First-principles data

r²SCANh run on AgBi8Sc7(BO3)16 (P-1) finished: calculated band gap in the presence of spin-orbit coupling = 1.51 eV, D_calc = 5.53 g/cm^3
r2SCAN run on Na3TaO4 (C2/m) finished: D_calc = 5.38 g/cm^3, energy relative to the most stable decomposition products = -100 meV atom⁻¹, cohesive energy (E_coh) = 5.34 eV per atom
PBEsol run on Ti5WAlSnO (Pmn21) finished: D_calc = 7.16 g/cm^3, energy relative to the most stable decomposition products = 111 meV atom⁻¹, DOS at E_F = 0.94 per eV per atom
HSE06+D3 run on LaCu3SeS2 (Pnma) finished: average volume per atom = 17.4 Å^3/atom
r2SCAN run on CsHfVO5 (Pna21), (2 0 1) slab finished: surface energy per unit area = 0.76 J/m^2
r²SCAN+rVV10 run on GdBi7In8S24 (Cm), (0 1 0) slab finished: surface energy per unit area = 0.57 J/m^2
r2SCAN run on NdOsSi3 (I4mm), (2 1 3) slab finished: surface energy per unit area = 1.61 J/m^2
LDA run on La2Os3Rh (P63/mmc) finished: total magnetic moment per atom = 0.00 μ_B/atom
r2SCAN run on NiCuSb2 (P-3m1), (11-20) surface, no spin finished: surface energy per unit area = 0.85 J/m^2
r2SCAN run on W2N3 (P63/mcm), (10-12) slab finished: WF = 4.69 eV
a learned potential, on a structure that the potential relaxed and DFT didn't run on CsCa6GdF16 (Cm) finished: V_MLIP (MLIP-relaxed geometry, not DFT-relaxed) = 13.46 Å^3/atom, ΔE_f with both energy and relaxation from an ML potential instead of DFT = -4.101 eV per atom, ML-potential decomposition energy (negative if stable, structure relaxed by the potential and not by DFT) = 82 meV atom⁻¹
r2SCAN run on Ca2ThMoO4(AsO4)(PO4) (I41md) finished: average volume per atom = 13.8 Å^3/atom
r2SCAN run on Lu3ScO6 (R-3) finished: formation enthalpy = -3.81 eV per atom
HSE06+D3 run on CaCdIn(OH)S3 (P3m1) finished: total magnetic moment per atom = 0.00 μ_B/atom
r2SCAN run on IrInSn (F-43m), (1 1 1) slab (remark: on the In side of (111), nearest to Ir) finished: ΔE‡_diss from H2(g) (r²SCAN) = 0.36 eV, H2 dissociation TS energy (r2SCAN) = 0.36 eV
HSE06 run on Ca7La16BeSn8O48 (P1) finished: total magnetic moment per atom = 0.00 μ_B/atom